Calculated properties

| compound | space group | case | theory | remark | result |
|---|---|---|---|---|---|
| Pb4S3Se | #13 | - | PBEsol0 | doubtful: it includes the strain energy of another functional's geometry | ΔE vs. I4/mmm order -3.382 meV per atom |
| Sc5YN6 | C2/m | - | DFT (r2SCAN) | - | computed bandgap 0.4 eV |
| AsHLi4 | #88 | - | DFT-PBE | without LO-TO splitting | top zone-centre optical mode 929 cm^-1 |
| Li2Pb | #225 | - | RPBE | doubtful | N(E) within ~0.2 eV of EF 0.623 states/eV per atom |
| As3Ga5P3Sb | #156 | at 4.5 GPa | DFT-PBE | - | lattice parameter along the a axis 3.886 Å; lattice parameter c 20.60 Å; ρ 4.859 g/cm3; average nearest-neighbor distance 2.402 Å; average distance from the Sb site to its 4 nearest neighbors 2.746 Å |
| WMoGeSi3 | Amm2 | +2% uniaxial strain along [100] | DFT-PBE | - | strain energy Es 6.614 meV per atom; uniaxial tensile stress (negative in compression) 7.527 GPa |
| HfO9Sr3Zr2 | #123 | - | PBEsol+U | - | computed minimum vertical band gap 3.584 eV |
| CuPt-ordered AlAs2Ga | #160 | +3.6% biaxial strain in the (0001) plane | DFT-PBE | - | volume 25 Å³/atom |